| formula | case | method | remark | change in the ferromagnetic slab's spin magnetic moment on monolayer formation [μB per molecule] |
|---|---|---|---|---|
| unmodified nickel (111) | ordered monolayer of the thiol C11H24S (R-SH → RS* + ½ H2, R = undecyl), grafting density 5.5 molecules/nm², 2 per simulation cell | r2SCAN+rVV10 on rev-vdW-DF2 geometries | not checked against measurements; uncertain by about 0.2 μB | -0.3 |
| unmodified cobalt (0001) | ordered monolayer of the alkyne C20H38 (R-C≡CH → RCC* + ½ H2, R = octadecyl), grafting density 3.81 molecules/nm², 1 per simulation cell | rev-vdW-DF2 | not checked against measurements; uncertain by about 0.2 μB | -1.8 |